Simulation summary

1. P-4m2 Ga2AsP(001) [zincblende (100)] on Fm-3m SrO(100): r2SCAN+rVV10 with HSE06 band edges valence band step from SrO to Ga2AsP 2.80 eV, conduction band step from SrO to Ga2AsP -0.215 eV
2. Fm-3m Ag(110) on I-42d CuInTe2(110), fit 2: r2SCAN+rVV10 with HSE06 band edges (remark: this method failed a lab check: a barrier's change between two metals on one substrate) Ec − EF at the interface 0.407 eV, EF − Ev at the interface 0.424 eV
3. I41/amd Sn(101) on P63/mmc Hf2S(10-10), fit 2: r2SCAN+rVV10 interfacial work of separation 1.81 J/m2, minimum interfacial distance 2.83 Å, ΔΦ (Sn relative to Hf2S) -0.182 eV
4. BaSe(100) [Fm-3m] grown on GaP(100) [F-43m]: r2SCAN+rVV10 interfacial work of separation 0.662 J/m2, minimum interfacial distance 2.48 Å, interface dipole potential step ΔV -1.80 eV
5. Ni3S2(10-11) [R32] grown on Sr3P4(110) [Fdd2]: r2SCAN+rVV10 (remark: this method failed a lab check: work of separation) interfacial work of separation 1.10 J/m2
6. ScPt(110) [Pm-3m] grown on BaPd(010) [Cmcm]: r2SCAN+rVV10 interfacial work of separation 1.42 J/m2, minimum interfacial distance 2.70 Å, ΔΦ (ScPt relative to BaPd) 1.55 eV
7. AlGaMgTe4 (I-4): r²SCAN crystal density 4.57 g/cm^3, signed distance to the hull of all other phases (positive above) 1 meV/atom, cohesive energy (E_coh) 3.12 eV/atom
8. Zr3GeO8(101) [I-42m]/GaN(11-20) [P63mc], fit 2: r2SCAN+rVV10 with HSE06 band edges valence band step from GaN to Zr3GeO8 -1.90 eV, conduction band step from GaN to Zr3GeO8 0.620 eV
9. ZnF2(100) [P42/mnm] grown on InBO3(10-14) [R-3c]: r2SCAN+rVV10 interfacial work of separation 1.02 J/m2, minimum interfacial distance 1.90 Å, interface dipole potential step ΔV 0.393 eV
10. AlInP2(100) [P-4m2] [zincblende (110)]/BN(110) [F-43m]: r2SCAN+rVV10 with HSE06 band edges valence band step from BN to AlInP2 1.76 eV, conduction band step from BN to AlInP2 -1.84 eV
11. P42/mnm MoO2(100) on Pnma NdScO3(001): r2SCAN+rVV10 with HSE06 band edges (remark: this method failed a lab check: a barrier's change between two metals on one substrate; 4f levels left out) Ec − EF at the interface 3.57 eV, EF − Ev at the interface 2.55 eV
12. Na2Se(110) [Fm-3m] grown on Na2O(110) [Fm-3m]: r2SCAN+rVV10 interfacial work of separation 0.471 J/m2, minimum interfacial distance 2.23 Å, interface dipole potential step ΔV 0.318 eV